First-principles data

1. CaMgF4 (calcium magnesium fluoride) in P21/c, #14, (100) slab: r2SCAN ionization energy 7.92 eV
2. CuAlGeS4 in I-4: r2SCAN+D4 density 3.45 g/cm³, energy above competing phases -4 meV/atom; vs measured: CuAlGeS4 (tetragonal): density 3.35 g/cm³ (directly measured)
3. Co2Al2Si (cobalt aluminum silicide) in P-3m1, #164: r2SCAN volume 12.6 Å³/atom
4. scandium disilicate in P21/c, #14: r2SCAN net magnetic moment 0.00 μB/atom